At the r2SCAN, of the electrons alone, at long wavelengths level, the magnesium zirconium tantalum nitride Mg5ZrTa2N8 (P-1, #2) shows a real part of the refractive index of 2.784 and a birefringence of 0.271.